Simulation summary

At the SevenNet-0 (machine-learned potential) level, As at the Se position (next to 2 Cd and 2 Zn) in cadmium zinc selenide Cd2ZnSe3 in Imm2, orthorhombic (1 in 15) shows a substitution energy E_sub of 1.3 eV.

At the mBEEF level, a neutral vacant Cu site in intermetallic TiIrCuAl in F-43m, cubic (32-atom cell) shows a D(E) averaged from about 0.4 eV below to about 0.4 eV above EF of 0.647 states/eV per atom.

According to DFT (r2SCAN), Cu4MnSi2S7 in P1 has a cell parameter a of 5.325 angstrom, a unit-cell edge length b of 6.346 angstrom and a c lattice constant of 8.297 angstrom.

According to DFT-PBEsol, intermetallic BaMg5Au2(010) in Immm, orthorhombic (12.4 Å film) has a D(E) averaged from about 0.2 eV below to about 0.2 eV above EF of 0.556 states/eV per atom.

At the DFT-PBEsol level, Sn2STe in Pmc21 shows a bulk elastic modulus of 33 GPa.

At the DFT (r2SCAN) level, a (110) film of Li2CdSb (about 7 Å thick) shows an E_vac − EF of 3.9 eV.

According to r2SCAN+SOC, intermetallic PtSn2 in P2_1/c, monoclinic (remark: doubtful: it includes the strain energy of another functional's geometry) has an E_f of -0.4 eV atom⁻¹.

According to hybrid DFT (HSE06), a neutral vacant Mo site in tantalum tungsten molybdenum nitride Ta2W2MoN5 in P-6m2, hexagonal (40-atom cell) has a D(E) averaged from about 0.4 eV below to about 0.4 eV above EF of 0.229 states/eV per atom.